Simulation summary

At the DFT-PBEsol level, CePdP (space group P63/mmc) (remark: doubtful) shows a DOS within ~0.2 eV of EF of 2.697 states/eV per atom. At the v2-sregTM level, the (11-20) surface of LaFeSi2 (space group R-3m) (5.9 Å film) (remark: doubtful) shows a DOS within ~0.2 eV of EF of 1.017 states/eV per atom.